We ran DFT (r2SCAN) on a Ga atom (bonded to 4 O at 1.82 to 1.89 Å) (the lower in coupling of 2 such) in low-density non-crystalline InGaZnO4 (mass density 5.53 g/cm³) (quenched structure 6, no defects) (remark: such values missed their lab check; a learned potential made the glass; the sign means little, as η is near 1) and found that its quadrupole coupling C_Q of ⁷¹Ga is 13.8 MHz and its field-gradient asymmetry η is 0.93.